hydroxylated monoclinic HfO2(-111), with 2.3 terminal OH and 2.3 bridging OH per nm², surface Hf atom (bonded to 6 O, and to F of the adsorbate; 1.6 Å below the adsorbate-free surface's top heavy atom) beside reacted CF2 (split into CHF (with H from the slab, on O) and F (on Hf)), coverage 0.76 per nm² by PBEsol ΔSCF on r2SCAN+rVV10 geometries (remark: its lab check passed, but had no case like this; other products may be lower; less sure for a transition metal in a compound) → binding energy offset of the hafnium 4f7/2 photoemission peak from the substrate's own peak 0.21 eV